Task: estimate the PBEsol result for Bi_Ge (site 3 of 3) in ordered Ge1.5Si1.5N4 [Cc, #9] (sublattice concentration 1/6) (remark: doubtful: it includes the strain energy of another functional's geometry).
Answer: substitution energy E_sub 4.73 eV

Task: estimate the PBE result for the (110) surface plane of ordered Ba0.5Sr0.5O [P4/mmm, #123] (d_slab = 5.4 Å).
Answer: surface formation energy 0.31 J/m²